PBEsol gives a Sn dopant on an As site (Sn_As) in In2GaAsSb2 in Pmn21 (sublattice concentration 1/4) a substitutional energy of 0.97 eV.

r2SCAN predicts that La4Pt4BiSb3 in P-43m has a bulk modulus of 89 GPa.

PBEsol predicts that the neutral F self-interstitial (F_i) in NaAuF4 in I4/mcm (24 atoms/cell) has a total spin moment ms of the cell of 0.954 Bohr magnetons and a maximum site-projected spin moment of 0.326 Bohr magnetons.

PBE predicts that the (11-20) facet of PbAl2HfO6 in P-3m1 (3.5 Å thick film) has a surface energy σ of 0.28 J/m^2.

PBE gives CaMn5S6 in C2/m (remark: not the ground state) a DOS near EF (about ±0.4 eV) of 0.365 states/eV per atom, a spin polarization ratio near the Fermi energy of 10.68 % and a maximum site-projected spin moment of 4.224 Bohr magnetons.

PET-OMat-S (machine-learned potential) gives the (100) facet of GaAl2N2As in I-4m2 (5.1 Å thick film) a surface energy σ of 1.01 J/m^2.

HSE06 gives the (110) facet of SnSiO4 in C2221 (15.4 Å thick film) an E_vac − E_VBM of 9.55 eV.

HSE06@PBE predicts that the (010) facet of MgBe3O4 in Cm (5.7 Å thick film) has an electron affinity χ of 1.69 eV.